Simulation summary

When Mg3Se4Sn (space group No. 121) is calculated with MS0 (remark: doubtful: it includes the strain energy of another functional's geometry), the E_form is -1.0 eV atom⁻¹.
We ran LDA on AuBiSr (space group No. 216) and found that its density of states within about 0.2 eV of the Fermi energy is 0.103 states/eV per atom.
When an Al2Pt8Rh(001) slab (space group No. 12) (17.7 Å thin film) is calculated with PET-OMAD-S (machine-learned potential), the γ_surf is 2.0 J m⁻².
We ran mBEEF on the (010) surface of MgRh2Zn3 (space group P21/m) (8.1 Å film) (remark: doubtful: it includes the strain energy of another functional's geometry) and found that its γ_surf is 1.5 J m⁻².
When an AuBa2P(110) slab (space group No. 225) (16.5 Å thin film) is calculated with MS1, the ionization potential is 3.0 eV.
When FeAg3F7 (space group Cmmm) is calculated with PBEsol (remark: not the ground state), the E_form is -1.4 eV atom⁻¹.
We ran HSE06 on a sheet of Pb2GeBr6 (space group P-31m) (4 layers) and found that its ionization potential is 6.7 eV.
When ordered Hf0.5Zr0.5IrSb (space group No. 111) is calculated with r²SCAN, the K0 is 152 GPa.
We ran PET-OMAD-S (machine-learned potential) on the point defect Sn_Al in Heusler AlCu2Ti (1/8 substitution) and found that its substitution energy E_sub is 0.7 eV.
We ran PBEsol on the (001) surface of MgLa3Al (space group Cmcm) (5.4 Å film) and found that its vacuum work function is 3.2 eV.
When the point defect As_S (next to 2 Cd and 2 Zn) in ordered Cd0.25Zn0.75S0.5Se0.5 (space group No. 38) (with 12.5% arsenic) is calculated with PBEsol (remark: doubtful), the M_tot per cell is 0.317 μ_B and the maximum site-projected spin moment is 0.064 μ_B.
We ran PBEsol+D3(BJ) on an AuCsTe(001) slab (space group No. 51) (7.3 Å thin film) and found that its ionization potential is 3.0 eV.
We ran r²SCAN+SOC on As substituting for Si (site 5 of 7) in Si11C (space group Pmm2) (1 in 44) (remark: doubtful: it includes the strain energy of another functional's geometry) and found that its substitution energy E_sub is 0.0 eV.
We ran vdW-DF-cx on a CuPd3Zn(110) slab (space group No. 63) (7.9 Å thin film) and found that its vacuum work function is 4.8 eV.
When an Ag5Sn(100) slab (space group No. 65) (8.4 Å thin film) is calculated with LDA (VWN) (remark: doubtful: it includes the strain energy of another functional's geometry), the γ_surf is 1.1 J m⁻².
When the neutral point defect V_Pt in a sheet of NiO8Pt3 (supercell size: 36 atoms) is calculated with HSE06 (remark: doubtful), the E_vac − E_CBM is 7.2 eV.
When BiMnO6Sr2 (space group No. 12) is calculated with MACE-MPA-0 (machine-learned potential), the ΘD (elastic) is 356.6 K.
We ran r²SCAN on the point defect Pb_Al (14-fold site) in Al8LuMn4 (space group No. 12) (1/16 substitution) and found that its density of states within about 0.4 eV of the Fermi energy is 0.570 states/eV per atom.
We ran PBEsol on a CaLa2Mg(110) slab (space group No. 123) (11.3 Å thin film) and found that its vacuum work function is 3.0 eV.
We ran r²SCAN on As4Ca2Cu3Mg (space group No. 115) and found that its density of states within about 0.4 eV of the Fermi energy is 0.125 states/eV per atom.
We ran PBEsol on the point defect Be_Pt in L10 CoPt (space group No. 123) (1/16 substitution) and found that its substitution energy E_sub is 0.1 eV.
When a NiPS(100) slab (space group No. 14) (11.0 Å thin film) is calculated with PBEsol+DMFT, the maximum PM-phase persistent d-shell moment is 0.154 μ_B, the largest instantaneous d-shell magnetic moment is 1.063 μ_B and the ratio of the quasiparticle effective mass to the band mass is 1.236.
We ran r²SCAN on an AlCr2Mn3(110) slab (space group No. 123) (5.9 Å thin film) (remark: doubtful) and found that its γ_surf is 1.2 J m⁻².
When a Si6TiV2(001) slab (space group No. 21) (19.1 Å thin film) is calculated with HSE06 (remark: doubtful: it includes the strain energy of another functional's geometry), the γ_surf is 2.5 J m⁻².
When AuNi (space group No. 129) is calculated with PBEsol, the lattice constant a is 2.817 Å, the c-axis length is 6.903 Å, the density ρ is 15.49 g/cc, the mean NN distance is 2.509 Å and the minimum interatomic distance is 2.375 Å.
We ran TM on a (100)-cut slab of La2Se5Sn (roughly 12 angstroms thick, using the ordered phase's crystallographic axes) (remark: doubtful) and found that its vacuum work function is 5.2 eV.
We ran HSE06 on a CoRuY2(110) slab (space group No. 225) (9.4 Å thin film) (remark: doubtful: it includes the strain energy of another functional's geometry) and found that its γ_surf is 0.7 J m⁻².
When a Hg2STe2Zn(100) slab (space group No. 119) (4.3 Å thin film) is calculated with PBEsol, the γ_surf is 0.2 J m⁻².
We ran WC on Co3Rh3TiW (space group No. 115) and found that its density of states within about 0.4 eV of the Fermi energy is 0.869 states/eV per atom.
We ran TASK on chalcopyrite zinc silicon diarsenide and found that its optical transition energy (median) is 5.029 eV.
We ran PET-MAD-S 1.6 (machine-learned potential) on an AlRu2Sc3(101) slab (space group No. 123) (12.3 Å thin film) and found that its γ_surf is 2.2 J m⁻².
We ran HSE06 on a CHfN2Zr2(110) slab (space group No. 139) (4.6 Å thin film) (remark: doubtful: it includes the strain energy of another functional's geometry) and found that its γ_surf is 1.8 J m⁻².